Q: What does r²SCAN give for W (Im-3m) (uniaxial strain ⊥ (100), zero transverse strain) (remark: past the first instability in r2SCAN)?
A: The true stress at 36% tensile strain is 55.2 GPa.

Task: estimate the r²SCAN result for Cu (Fm-3m) (uniaxial strain ⊥ (100), zero transverse strain) (remark: past the first instability in r2SCAN).
Answer: true stress at 18% tensile strain 22.6 GPa, true stress at 21% tensile strain 24.2 GPa, true stress at 21.8% tensile strain 24.6 GPa, true stress at 22.5% tensile strain 24.9 GPa, true stress at 24% tensile strain 25.4 GPa and true stress at 27% tensile strain 26.3 GPa